BiSb₃P₄Te₄ (P1, #1)
functional: MACE-MPA-0+D3(BJ) (machine-learned potential)
K_0: 22 GPa

BaTa7O9 (P4/mmm)
functional: r²SCAN
K_0: 235 GPa

Sc4CoAg3 (P4/mmm)
functional: PET-OMat-S (machine-learned potential)
K_0: 87 GPa

Sr2NiCu (P63/mmc)
functional: r²SCAN
K_0: 26 GPa